First-principles data

With PET-OMat-S (machine-learned potential), we obtain for ScGa₂AlN₄ (P3m1) (-4.5% (0001) biaxial strain) a strain energy E_s of 58.62 meV/atom and an average in-plane stress (tensile positive) of -18.23 GPa.

With HSE, we obtain for NaSbW2O8 (I-4) (remark: without LO-TO splitting) a highest Γ-point phonon frequency of 932 cm⁻¹.

Calculations on CaLu₂AlO (P4/mmm) with SevenNet-0 (machine-learned potential) yield a formation energy from the elements of -1.39 eV/atom.

Calculations on PdCuAl₂ (P4/mmm) with rMS-RPBEl yield a mean atomic volume of 13.8 A^3/atom.

With N12, we obtain for MgNiO2 (Pmmm) a mean atomic volume of 8.8 A^3/atom.

Calculations on Fr₂BaCl₄ (I4/mmm) (same cell size and shape as Fr₂PbCl₄) with HISS yield a calculated bandgap of 6.41 eV.

With DFT-LDA, we obtain for CuGeBiTe (R3m) a wavenumber of the lowest-lying optical phonon at the Brillouin zone centre (negative if imaginary) of 35.73 cm⁻¹.

With r²SCAN, we obtain for Mg₂NiAl₃ (P6₃/mmc) a resistivity ρ at 300 K of 10.8 μΩ cm.

With r²SCAN, we obtain for Mg4ZnO5 (I4/m) a Tr(κ_L)/3 at 300 K of 19.80 W/(m·K), a lattice contribution to the thermal conductivity normal to the c axis at 300 K of 19.51 W/(m·K), a lattice thermal conductivity κ_L along c at 300 K of 20.37 W/(m·K) and an orientation-averaged phonon thermal conductivity at 300 K for isotopically pure material of 20.47 W/(m·K).

With GGA-PBEsol, we obtain for Ruddlesden-Popper K₃Zn₂F₇ (+2.4% (100) biaxial strain, out-of-plane dimension fixed) a strain energy E_s of 6.458 meV/atom and an average in-plane stress (tensile positive) of 2.729 GPa.

Calculations on Mg₂Zn₂Se₃Te (Pm) with PET-OMAD-S (machine-learned potential) yield an incompressibility of 49 GPa.

Calculations on Pd6In3HfGa2 (Cmmm) with r²SCAN+SOC yield a mean atomic volume of 16.6 A^3/atom.